a 6-atom Cu cluster on Si(100)-(2×1), with one OH and one H on each dimer, and every OH on the same side of the row, lowest form found, unreacted with the surface by rev-vdW-DF2 (remark: the same calculation in r2SCAN+rVV10 missed its lab check; an atom lies within the surface; rests on an intact structure that is metastable against reacting with the surface) → formation energy per metal atom (reference: bulk metal) 1.10 eV, average binding energy per atom of the supported cluster, free-atom reference (positive = bound) 2.50 eV, fragmentation energy into adsorbed clusters of 4 and 2 atoms 0.83 eV, fragmentation energy into adsorbed clusters of 3 and 3 atoms 1.44 eV